Simulation summary

compound; space group; theory; result
MnP-type NiSi; Pnma; DFT (PBE); N(E) within ~0.2 eV of EF 0.285 states/eV per atom
C3 Mo1 Si2; P3m1, #156; WC; heat of formation 0.10 eV/atom